* Rb2NaRhH6 (No. 164): BLYP average ε_∞ 2.695, mean long-wavelength refractive index 1.642, n_e − n_o -0.033
* Sc2GeSe4 (Fd-3m): PBEsol (remark: doubtful) average ε_∞ 16.74, κ_l,avg (300 K) 1.873 W m⁻¹ K⁻¹, isotropic average of the lattice thermal conductivity tensor at 300 K in the absence of isotopic disorder 1.888 W m⁻¹ K⁻¹, mean long-wavelength refractive index 4.091
* CsAlS2 (No. 15): r²SCAN average ε_∞ 3.254, mean long-wavelength refractive index 1.804
* Li5PTe (No. 123): PBEsol+D3(BJ) average ε_∞ 6.746, mean long-wavelength refractive index 2.597, n_e − n_o 0.043
* AuAs3O8 (No. 12): PBEsol (remark: doubtful) average ε_∞ 4.410, mean long-wavelength refractive index 2.100
* chalcopyrite AgAlTe2, +1.6% uniaxial strain along [110], other dimensions held: PBEsol (remark: doubtful) average ε_∞ 9.146, mean long-wavelength refractive index 3.024
* K2NaN9 (C2/m): PBEsol average ε_∞ 2.280, mean long-wavelength refractive index 1.510
* Ba4Ag2AsP (No. 10): PBEsol (remark: doubtful) average ε_∞ 11.43, κ_l,avg (300 K) 0.825 W m⁻¹ K⁻¹, isotropic average of the lattice thermal conductivity tensor at 300 K in the absence of isotopic disorder 0.826 W m⁻¹ K⁻¹, mean long-wavelength refractive index 3.381
* Sn3PbCl8 (No. 8): r²SCAN average ε_∞ 3.998, mean long-wavelength refractive index 2.000
* Na5PS (No. 123): PBEsol (remark: doubtful) average ε_∞ 6.249, mean long-wavelength refractive index 2.500
* Mg3Nb2O8 (R-3m): r²SCAN average ε_∞ 3.371, mean long-wavelength refractive index 1.836, n_e − n_o 0.033
* Ca2In2S5 (P-3m1): r2SCAN+D3(BJ)-ATM (remark: doubtful) average ε_∞ 5.028, mean long-wavelength refractive index 2.242
* MgZn4O5 (No. 160): PBEsol (remark: doubtful) average ε_∞ 4.876, κ_l,avg (300 K) 31.51 W m⁻¹ K⁻¹, lattice contribution to the thermal conductivity normal to the c axis at 300 K 35.88 W m⁻¹ K⁻¹, lattice thermal conductivity in the c direction at 300 K 22.77 W m⁻¹ K⁻¹, isotropic average of the lattice thermal conductivity tensor at 300 K in the absence of isotopic disorder 34.29 W m⁻¹ K⁻¹, mean long-wavelength refractive index 2.208
* ScMg3AlO6 (R3m): GAM average ε_∞ 3.249, mean long-wavelength refractive index 1.802, n_e − n_o -0.098
* SrTaF7 (No. 11): PBEsol average ε_∞ 2.514, mean long-wavelength refractive index 1.585
* CaMg7SeSTe6 (No. 6): PBEsol average ε_∞ 5.308, mean long-wavelength refractive index 2.304
* LuVO4 (P2/c): EV93 average ε_∞ 5.797, mean long-wavelength refractive index 2.408
* RbTe (No. 55): PBEsol (remark: doubtful) average ε_∞ 6.859, mean long-wavelength refractive index 2.619
* AgCuCdSiSe4 (No. 82): HLE16 average ε_∞ 5.787, mean long-wavelength refractive index 2.406
* Tl2HfCl2Br4 (No. 12): r²SCAN average ε_∞ 3.945, mean long-wavelength refractive index 1.986
* Li3Ti3Ir3Sn2Si (No. 44): PBEsol (remark: doubtful) average ε_∞ 19.41, mean long-wavelength refractive index 4.405
* Na2Ca2SbBi (No. 99): AK13 average ε_∞ 5.502, mean long-wavelength refractive index 2.346
* Ga2AlB2P5 (No. 160): PBEsol (remark: doubtful) average ε_∞ 10.27, mean long-wavelength refractive index 3.204
* MgZnCdSe3 (No. 4): HLE16 average ε_∞ 4.523, mean long-wavelength refractive index 2.127